Calculated properties

r2SCAN+rVV10 gives an N atom (bonded to H and 2 Si, and to Hf of the surface) of intact adsorbed SiMe3(NHSiMe3) on amorphous HfO2 with 6.7 F per nm² (coverage 0.84 per nm²) (remark: one small patch, and a learned potential made the glass; the surface is metastable, as it has a lower form) a bond distance R(N–H) of 1.03 Å, a minimum N–Si bond length of 1.81 Å, a length of the longest nitrogen–silicon bond of 1.83 Å, a d(N–Hf_surf) of 2.42 Å and a vertical distance above the highest heavy atom of the adsorbate-free surface of -0.2 Å.